CH3O* on Rh(100), periodic surface cell of 1.16 square nanometres / rev-vdW-DF2 / mean formation energy per adsorbate (8.6 per nm², against CH4(g), H2O(g) and H2(g)) 0.94 eV / mean formation energy per adsorbate (10.3 per nm², against CH4(g), H2O(g) and H2(g)) 1.18 eV
an adlayer of NH2 on Al/Ru-terminated RuAl(110), 1.01 nm² cell / RPBE//rev-vdW-DF2 (remark: not checked against measurements; lies above a mixture of thinner and denser layers in rev-vdW-DF2) / mean formation energy per adsorbate (12.8 per nm², against NH3(g) and H2(g)) 0.47 eV